Calculated properties

Ga$_{24}$GeO$_{48}$Si$_5$ (P2/m, No. 10) by r2SCANh => ΔE$_f$ -2.23 eV per atom
Gd$_3$O$_6$Y (R-3, No. 148) by r²SCAN => ΔE$_f$ -3.74 eV per atom
samarium pyrogermanate (Sm$_2$Ge$_2$O$_7$) (C2/m, No. 12) by r²SCAN => ΔE$_f$ -2.78 eV per atom
Ca$_3$La$_2$Pb$_3$ (P6$_3$/mcm, No. 193) by r²SCAN => ΔE$_f$ -0.75 eV per atom
CrNa$_4$O$_5$ (I4, No. 79) by r2SCAN+U => ΔE$_f$ -1.79 eV per atom
Rb3FeCl5 (I422) by r2SCAN+U+rVV10 => ΔE$_f$ -1.92 eV per atom
NbW$_7$ (P4/mmm, No. 123) by r²SCAN => ΔE$_f$ -0.04 eV per atom
CaSn$_4$Te$_5$ (I4/mmm, No. 139) by r²SCAN => ΔE$_f$ -0.59 eV per atom
GeO$_5$Sr$_3$ (I4cm, No. 108) by r²SCAN => ΔE$_f$ -2.77 eV per atom
NaNi3H6 (C2/m) by r²SCAN => ΔE$_f$ -0.12 eV per atom
NbSe2 (C2/m) by r2SCAN+rVV10 => ΔE$_f$ -0.97 eV per atom
CrVO4-type aluminum phosphate by r2SCAN+rVV10 => ΔE$_f$ -2.86 eV per atom [experiment: AlPO4 (phase not stated): formation enthalpy = -1733.8 kJ/mol (single crystal, 298 K)]